DFT results

compound & space group & functional & remark & energy of mixing from Sn3Te2S2 and Sn3Se2S2 in the C2/m structure [meV/atom] \\
\hline
triclinic ordered Sn$_3$Te$_{0.5}$Se$_{1.5}$S$_2$ & P1 & r²SCAN & doubtful: it includes the strain energy of another functional's geometry & 3.921 \\